Simulation summary

Calculations on MnCo2Al (space group No. 123) with mBEEF (remark: doubtful: it includes the strain energy of another functional's geometry) yield an energy difference ΔE with respect to the Fm-3m ordered configuration of 28.27 meV/atom.

Calculations on Cs2KYBr6 (space group No. 123) (ordered, space group P4/mmm, 33% unlike pairs) with PBE0 (remark: doubtful: it includes the strain energy of another functional's geometry) yield an energy difference ΔE with respect to the Fm-3m ordered configuration of 99.66 meV/atom.

Calculations on Ba2MnTeO6 (space group No. 123) (ordered, space group P4/mmm, 67% unlike pairs) with HISS (remark: doubtful: it includes the strain energy of another functional's geometry) yield an energy difference ΔE with respect to the Fm-3m ordered configuration of 146.4 meV/atom.

Calculations on Cs2LiLuI6 (space group No. 123) (ordered, space group P4/mmm, 33% unlike pairs) with PBEsol+D3(BJ) (remark: doubtful: it includes the strain energy of another functional's geometry) yield an energy difference ΔE with respect to the Fm-3m ordered configuration of 70.33 meV/atom.

Calculations on Pt6AlIn (space group P4/mmm) (P4/mmm order with 33% unlike pairs) with HSE (remark: doubtful: it includes the strain energy of another functional's geometry) yield an energy difference ΔE with respect to the Fm-3m ordered configuration of -24.35 meV/atom.

With LDA, we obtain for YPd2Bi (space group No. 221) (remark: doubtful: it includes the strain energy of another functional's geometry) an energy difference ΔE with respect to the Fm-3m ordered configuration of 111.4 meV/atom.

With N12, we obtain for TiNiCo6 (space group No. 123) (ordered, space group P4/mmm, 67% unlike pairs) (remark: doubtful: it includes the strain energy of another functional's geometry) an energy difference ΔE with respect to the Fm-3m ordered configuration of -10.38 meV/atom.

Calculations on MgNi2Ga (space group No. 131) with SOGGA (remark: doubtful) yield an energy difference ΔE with respect to the Fm-3m ordered configuration of 14.18 meV/atom.

With WC, we obtain for HfScIr2 (space group No. 131) (remark: doubtful: it includes the strain energy of another functional's geometry) an energy difference ΔE with respect to the Fm-3m ordered configuration of 7.071 meV/atom.

With HSE, we obtain for Nb2MoAl (space group No. 131) (remark: doubtful: it includes the strain energy of another functional's geometry) an energy difference ΔE with respect to the Fm-3m ordered configuration of -38.03 meV/atom.

With RPA@r2SCAN, we obtain for MgPd2Zn (space group No. 123) (ordered, space group P4/mmm, 33% unlike pairs) an energy difference ΔE with respect to the Fm-3m ordered configuration of 9.407 meV/atom.

Calculations on TiMoCo6 (space group No. 123) (ordered, space group P4/mmm, 33% unlike pairs) with SevenNet-0 (machine-learned potential) yield an energy difference ΔE with respect to the Fm-3m ordered configuration of 40.50 meV/atom.

Calculations on Pd2AuTl (space group No. 221) with GGA-PBEsol (remark: doubtful) yield an energy difference ΔE with respect to the Fm-3m ordered configuration of 39.11 meV/atom.

Calculations on Sr2FeMoO6 (space group No. 123) (ordered, space group P4/mmm, 33% unlike pairs) with GGA-PBEsol (remark: doubtful) yield an energy difference ΔE with respect to the Fm-3m ordered configuration of 15.51 meV/atom.

Calculations on Sr6AlGaO2 (space group No. 123) (ordered, space group P4/mmm, 33% unlike pairs) with HISS (remark: doubtful: it includes the strain energy of another functional's geometry) yield an energy difference ΔE with respect to the Fm-3m ordered configuration of -0.259 meV/atom.

With SOGGA, we obtain for Co2MnGa (space group No. 123) (ordered, space group P4/mmm, 67% unlike pairs) (remark: doubtful: it includes the strain energy of another functional's geometry) an energy difference ΔE with respect to the Fm-3m ordered configuration of 46.41 meV/atom.

Calculations on Ir2ZnAl (space group No. 131) with HSE (remark: doubtful: it includes the strain energy of another functional's geometry) yield an energy difference ΔE with respect to the Fm-3m ordered configuration of 3.617 meV/atom.

With B3PW91, we obtain for Sr2HgSn (space group Pm-3m) (remark: doubtful: it includes the strain energy of another functional's geometry) an energy difference ΔE with respect to the Fm-3m ordered configuration of 33.44 meV/atom.

With MS2, we obtain for AgSbH6 (space group P4/mmm) (P4/mmm order with 67% unlike pairs) (remark: doubtful: it includes the strain energy of another functional's geometry) an energy difference ΔE with respect to the Fm-3m ordered configuration of 39.57 meV/atom.

With HSE, we obtain for Cs2CdZnF6 (space group No. 123) (ordered, space group P4/mmm, 33% unlike pairs) an energy difference ΔE with respect to the Fm-3m ordered configuration of 11.57 meV/atom.